Computed values

Within DFT-r2SCAN, C on As's site at the Ga core of the 30° Shockley partial in GaAs (F-43m) (Burgers vector 1/6⟨112⟩, line along ⟨110⟩, glide plane (111), core structure: glide set, with its core atoms paired along the line, one defect per 16.0 Å of line) is found to have a shortest interatomic distance from C in the bulk crystal (charge state -1) of 2.04 Å and a Löwdin charge of C in the bulk, charge state -1 of -0.75 e.